Calculated properties

Within r2SCAN+rVV10, Sn9PbO20 in Cmmm is found to have a magnetization M of 0.00 μB per atom.